CuRhCo12Pd2 (Imm2) was studied in BEEF-vdW (remark: doubtful: it includes the strain energy of another functional's geometry), where its energy of mixing from RhCo6Pd and CuCo6Pd in the P-6m2 structure equals -1.950 meV/atom.